DFT results

According to r2SCAN+rVV10 with HSE06 band edges, C replacing Sb in CdAlSbTe (R3m) (growth conditions most conducive to defect formation) has an energy of formation for net charge 0 with the electron chemical potential at the VBM of 3.17 eV and an energy of formation for net charge -1 with the electron chemical potential at the VBM of 3.21 eV.
At the r2SCAN with HSE06 band edges level, Cl replacing O in La3Mo4O16F (P-1) (2i site, fractional coordinates 0.45, 0.83, 0.0, growth regime where this defect forms most readily) (remark: further charges may be stable) shows an energy of formation for net charge +1 with the electron chemical potential at the VBM of -1.77 eV and an energy of formation for net charge 0 with the electron chemical potential at the VBM of 2.06 eV.
At the r2SCAN with HSE06 band edges level, Na replacing Ag in orthorhombic silver sulfate (Fddd) (growth conditions most conducive to defect formation) shows an energy of formation for net charge 0 with the electron chemical potential at the VBM of 0.17 eV.
According to r2SCAN with HSE06 band edges, La on Ca's site in CaMgGe (Pnma) (in the growth that favours it most) (remark: further charges may be stable) has an energy of formation for net charge +1 with the electron chemical potential at the VBM of 0.05 eV and an energy of formation for net charge 0 with the electron chemical potential at the VBM of 0.33 eV.